Calculated properties

Within LDA (VWN), GeSSe (P2<sub>1</sub>/m) is found to have a density of states within about 0.2 eV of the Fermi level of 0.134 states/eV per atom.

Within HSE12, CsLiSe (P-6m2) is found to have a calculated band gap of 3.39 eV.

Within r²SCAN+D3(BJ), HfSn<sub>2</sub>S<sub>5</sub>Se (Cm) is found to have an energy of formation of -0.94 eV per atom.

M'-lutetium tantalate (P2/c) was studied in RS-DDH, where its calculated smallest direct gap equals 6.628 eV.

Within r2SCAN meta-GGA, Al<sub>8</sub>N<sub>5</sub>P<sub>3</sub> (P3m1) (using the Ga<sub>8</sub>N<sub>5</sub>P<sub>3</sub> cell parameters) is found to have a mean distance to the nearest neighbour of 2.025 Å and a mean distance from the Al site to its first shell of neighbours of 2.091 Å.

Sn<sub>2</sub>GeSi<sub>5</sub> (R3m) was studied in DFT (PBEsol), where its shear modulus (Hill average) equals 39.63 GPa, its Young's modulus (Hill average) equals 100.2 GPa, its elastic constant C11 equals 122.5 GPa, its elastic constant C12 equals 46.95 GPa, its elastic constant C13 equals 36.94 GPa and its elastic constant C33 equals 150.0 GPa.

Within PET-OMat-S (machine-learned potential), MnPb2 (I4/mcm) (remark: not the ground state) is found to have a bulk modulus of 43 GPa.

Ta<sub>2</sub>Sn (P6<sub>3</sub>/mmc) was studied in DFT-LDA, where its density of states within about 0.2 eV of the Fermi level equals 0.799 states/eV per atom.

Within HSE06 hybrid DFT, Co<sub>4</sub>As<sub>2</sub>P<sub>2</sub>SeS<sub>3</sub> (P1) is found to have a mean distance from As to its 4 nearest neighbours of 2.319 Å.

SnTe (tin telluride) (Pnma) ((100) in-plane biaxial strain of -3%) was studied in HSE06 hybrid DFT, where its calculated band gap equals 0.00 eV. Experimentally, unstrained SnTe (rock salt) has a band gap of 0.18 eV (300 K, direct).

Within r2SCAN meta-GGA, MgCdSc<sub>8</sub>Zr<sub>2</sub> (I4/mmm) ((110) in-plane biaxial strain of +1.6%) is found to have a calculated band gap of 0.00 eV.

Within DFT (PBEsol), AuInSn (F-43m) (remark: without LO-TO splitting) is found to have a top optical phonon of 115 cm⁻¹.